According to RPBE-D3//r²SCAN+rVV10, MgCp2 adsorbed on bare monoclinic HfO2(-111) (0.76 intact molecules per nm²) (remark: not checked against measurements; partly dissociated, with a bond stretched by over 18%) has an Ead (negative values indicate attraction to the surface) of -1.89 eV.

At the ωB97M-V//ωB97X-D3(BJ) (ωB97X-V for some structures) level, the gas-phase oxidative addition MoCp(CO)(NO) + HI → MoHCpI(CO)(NO) (remark: this method missed its lab check on transition metals' reaction enthalpies) shows a ΔHr(T = 298 K) of -190.9 kJ mol⁻¹, a reaction Gibbs energy ΔrG at 100 °C and 1 bar of -133.0 kJ mol⁻¹, a reaction Gibbs energy ΔrG at 200 °C and 1 bar of -117.1 kJ mol⁻¹, a reaction Gibbs energy ΔrG at 300 °C and 1 bar of -101.2 kJ mol⁻¹ and a reaction Gibbs energy ΔrG at 400 °C and 1 bar of -85.3 kJ mol⁻¹.